{"compound": "Cu3InO2", "space_group": "R-3m", "system": "(0001) facet, 9.7 Å thick film", "method": "PBEsol", "surface energy [J/m2]": 0.17}
{"compound": "copper disulfide", "space_group": "Pnnm", "method": "PBEsol", "density of states within about 0.2 eV of the Fermi level [states/eV per atom]": 0.443}